inverse spinel NiFe2O4 [Imma] was studied in r2SCAN+U, harmonic (remark: with Born charges and ε∞ in PBEsol+U), where its highest zone-centre mode frequency (LO/TO splitting included) equals 701 cm⁻¹.
Within rVV10, T′-CuNd2O4 (remark: the same as without the splitting, since it is a metal in rVV10) is found to have a highest zone-centre mode frequency (LO/TO splitting included) of 493 cm⁻¹.
Within PBEsol, harmonic, on the crystal relaxed again in that, hausmannite (Mn3O4) is found to have a highest zone-centre mode frequency (LO/TO splitting included) of 621 cm⁻¹.
rhombohedral Br3Cr was studied in r2SCAN+D4 (remark: with HSE06's ε∞), where its highest zone-centre mode frequency (LO/TO splitting included) equals 313 cm⁻¹.
rock-salt CoO [Fm-3m] was studied in vdW-DF-cx (remark: the same as without the splitting, since it is a metal in vdW-DF-cx), where its highest zone-centre mode frequency (LO/TO splitting included) equals 382 cm⁻¹. Experiment gives CoO (Fm-3m) a zone-centre LO phonon of 520 cm⁻¹ (rock-salt, neutron scattering).
orthorhombic Al2O12W3 was studied in PBEsol, harmonic, on the crystal relaxed again in that, where its highest zone-centre mode frequency (LO/TO splitting included) equals 1040 cm⁻¹.
fluorite CdF2 was studied in RPBE, where its highest zone-centre mode frequency (LO/TO splitting included) equals 342 cm⁻¹ and its ω_LO(q → 0) equals 342 cm⁻¹. In experiments on it, the zone-centre LO phonon is 384 cm⁻¹ (fluorite, single crystal, 295 K).
spinel CdCr2O4 [Fd-3m] was studied in revPBE+D3, where its highest zone-centre mode frequency (LO/TO splitting included) equals 662 cm⁻¹.
Within r2SCAN0, trigonal platinum selenide PtSe2 [P-3m1] (remark: it relaxed far from the starting structure) is found to have a highest zone-centre mode frequency (LO/TO splitting included) of 248 cm⁻¹.
AlC3Ta4 MAX phase was studied in r2SCAN, harmonic (remark: the same as without the splitting, since it is a metal in r²SCAN), where its highest zone-centre mode frequency (LO/TO splitting included) equals 714 cm⁻¹.
rock-salt CaO [Fm-3m] was studied in r2SCAN+D4, where its highest zone-centre mode frequency (LO/TO splitting included) equals 570 cm⁻¹ and its ω_LO(q → 0) equals 570 cm⁻¹. As measured, CaO (Fm-3m) has a zone-centre LO phonon of 557 cm⁻¹ (NaCl type).
Within DFT-PBE, rock-salt CaSe [Fm-3m] is found to have a highest zone-centre mode frequency (LO/TO splitting included) of 253 cm⁻¹ and an ω_LO(q → 0) of 253 cm⁻¹. Experiment gives it a zone-centre LO phonon of 220 cm⁻¹.
Within r2SCAN+rVV10, beta-MnS [F-43m] (remark: with HSE06's ε∞) is found to have a highest zone-centre mode frequency (LO/TO splitting included) of 354 cm⁻¹ and an ω_LO(q → 0) of 354 cm⁻¹.
Within r2SCAN+rVV10, trippkeite (As2CuO4) (remark: with HSE06's ε∞) is found to have a highest zone-centre mode frequency (LO/TO splitting included) of 785 cm⁻¹.
9R-BaO3Ru was studied in DFT (r2SCAN) (remark: the same as without the splitting, since it is a metal in r²SCAN), where its highest zone-centre mode frequency (LO/TO splitting included) equals 639 cm⁻¹.
cubic Co3O4 was studied in hybrid DFT (HSE06), where its highest zone-centre mode frequency (LO/TO splitting included) equals 745 cm⁻¹.
corundum-type Mg4Ta2O9 [P-3c1] was studied in HSEsol, where its highest zone-centre mode frequency (LO/TO splitting included) equals 840 cm⁻¹.
KPb2Cl5 [P21/c] was studied in RPBE, where its highest zone-centre mode frequency (LO/TO splitting included) equals 213 cm⁻¹.
Within HSE06+D3, rutile F2Zn [P42/mnm] is found to have a highest zone-centre mode frequency (LO/TO splitting included) of 527 cm⁻¹.
Within DFT (r2SCAN), trigonal BiITe [P3m1] is found to have a highest zone-centre mode frequency (LO/TO splitting included) of 153 cm⁻¹.
Within r2SCAN+rVV10, olivine LiNiO4P (remark: with HSE06's ε∞) is found to have a highest zone-centre mode frequency (LO/TO splitting included) of 1182 cm⁻¹.
honeycomb IrNa2O3 was studied in B3LYP, where its highest zone-centre mode frequency (LO/TO splitting included) equals 594 cm⁻¹.
Within r2SCAN+D3, ceria (CeO2) is found to have a highest zone-centre mode frequency (LO/TO splitting included) of 548 cm⁻¹ and an ω_LO(q → 0) of 548 cm⁻¹. Experiment gives it a zone-centre LO phonon of 597 cm⁻¹ (fluorite).
Within HSEsol, Ag2WO4 [Pnn2] is found to have a highest zone-centre mode frequency (LO/TO splitting included) of 947 cm⁻¹.